Simulation summary

At the LDA level, Ca6GeO2Sn (space group P4/mmm) (+2.4% biaxial strain parallel to (001)) shows an E(ε) − E(0) of 10.48 meV atom⁻¹ and a direction-averaged in-plane stress σip (positive for tension) of 3.235 GPa.

At the SevenNet-0 (machine-learned potential) level, CoCu2Ni (space group Imm2) (+3% [001] uniaxial strain) shows an E(ε) − E(0) of 4.832 meV atom⁻¹ and a uniaxial stress (tension positive) of 4.567 GPa.

According to Stillinger-Weber (force field), Cd2S3SeZn2 (space group P3m1) (+3.6% strain along [1-100], no Poisson relaxation) has an E(ε) − E(0) of 11.16 meV atom⁻¹ and a uniaxial stress (tension positive) of 4.346 GPa.

At the PBE+D3(BJ) level, Hf2SSe3 (space group P3m1) (-1.5% biaxial strain parallel to (0001)) shows an E(ε) − E(0) of 5.051 meV atom⁻¹ and a direction-averaged in-plane stress σip (positive for tension) of -2.317 GPa.

According to vdW-DF, CdZn3S3Se (space group P3m1) (+4.5% biaxial strain in the (0001) plane) has an E(ε) − E(0) of 27.99 meV atom⁻¹ and a direction-averaged in-plane stress σip (positive for tension) of 3.805 GPa.

At the MACE-MPA-0 (machine-learned potential) level, Al2Co6Fe3In (space group Immm) (-1.2% biaxial strain parallel to (001)) shows an E(ε) − E(0) of 4.546 meV atom⁻¹ and a direction-averaged in-plane stress σip (positive for tension) of -5.118 GPa.

According to PBEsol, CsI (space group Fm-3m) (+3% biaxial strain in the (001) plane) has an E(ε) − E(0) of 7.023 meV atom⁻¹ and a direction-averaged in-plane stress σip (positive for tension) of 0.635 GPa.

At the PET-OMat-S+D3(BJ) (machine-learned potential) level, Sb4Se3Te3 (space group P-1) (+1% biaxial strain parallel to (001)) shows an E(ε) − E(0) of 0.878 meV atom⁻¹ and a direction-averaged in-plane stress σip (positive for tension) of 0.489 GPa.

According to optB88-vdW, double perovskite barium magnesium tungstate (+1.6% biaxial strain parallel to (001)) has an E(ε) − E(0) of 4.829 meV atom⁻¹ and a direction-averaged in-plane stress σip (positive for tension) of 3.460 GPa.

According to PET-OMAD-S (machine-learned potential), chalcopyrite silver gallium sulfide (under biaxial strain of +2% in the (001) plane, other dimensions fixed) has an E(ε) − E(0) of 7.617 meV atom⁻¹ and a direction-averaged in-plane stress σip (positive for tension) of 2.756 GPa.

According to EAM (force field), NiPdPt2 (space group Pmmm) (-3.6% [010] uniaxial strain) has an E(ε) − E(0) of 4.952 meV atom⁻¹ and a uniaxial stress (tension positive) of -2.848 GPa.

At the PBE level, LaN5Y4 (space group R-3m) (+2% biaxial strain parallel to (0001)) shows an E(ε) − E(0) of 12.14 meV atom⁻¹ and a direction-averaged in-plane stress σip (positive for tension) of 6.095 GPa.

According to MACE-MPA-0 (machine-learned potential), Cd3HgS2Se2 (space group Pmm2) (under biaxial strain of +1.5% in the (100) plane, other dimensions fixed) has an E(ε) − E(0) of 3.834 meV atom⁻¹ and a direction-averaged in-plane stress σip (positive for tension) of 1.392 GPa.

At the LDA level, 3R-molybdenum disulfide (-0.75% biaxial strain parallel to (0001)) shows an E(ε) − E(0) of 1.810 meV atom⁻¹ and a direction-averaged in-plane stress σip (positive for tension) of -2.302 GPa.

At the non-SCC DFTB (tight binding) level, beta-tridymite silica (under biaxial strain of +2% in the (0001) plane, other dimensions fixed) shows an E(ε) − E(0) of 14.85 meV atom⁻¹ and a direction-averaged in-plane stress σip (positive for tension) of 7.053 GPa.

At the PBE level, CdTe4Zn3 (space group P3m1) (+1.5% strain along [0001], no Poisson relaxation) shows an E(ε) − E(0) of 1.635 meV atom⁻¹ and a uniaxial stress (tension positive) of 1.210 GPa.